DFT results

With DFT (PBEsol), we obtain for Ag3Al in Pm-3m (on the lattice of Ag3In) a resistivity ρ at 300 K of 9.0 μΩ·cm. In the lab, unstrained Ag3Al (P4332) shows a resistivity of 36.4 μΩ cm (298 K).
Calculations on Ta2NiAl3 in P63/mmc with DFT (PBEsol) yield a compression modulus of 180 GPa.